First-principles data

trigonal Li3LaSb2 (lithium lanthanum antimonide) (#164) by r2SCAN, harmonic => high-to-low edge ratio of the lowest-lying vibrational band gap at the r2SCAN level (1 if no gap opens) 1.17, r²SCAN maximum phonon frequency ω_max 382 cm-1, min ω_opt(Γ) (r2SCAN, < 0 if imaginary) 86 cm-1
tetragonal KLiTe (potassium lithium telluride) (#129) by r2SCAN, harmonic => high-to-low edge ratio of the lowest-lying vibrational band gap at the r2SCAN level (1 if no gap opens) 1.78, r²SCAN maximum phonon frequency ω_max 343 cm-1, min ω_opt(Γ) (r2SCAN, < 0 if imaginary) 70 cm-1